DFT results

## C (space group Fd-3m), interstitial Ru
DD-RSH-CAM results
closest ruthenium–carbon distance, charge state +2: 1.77 Å
closest ruthenium–carbon distance, charge state +1: 1.75 Å
closest ruthenium–carbon distance, charge state 0: 1.79 Å
closest ruthenium–carbon distance, charge state -1: 1.78 Å